Calculated properties

Task: estimate the r²SCAN result for CCr₂Sc₂Si₂ (C2/m) (under 4 GPa).
Answer: largest Cr–ligand distance in the first coordination shell 1.867 Å and (V − V_0)/V_0 -2.418 %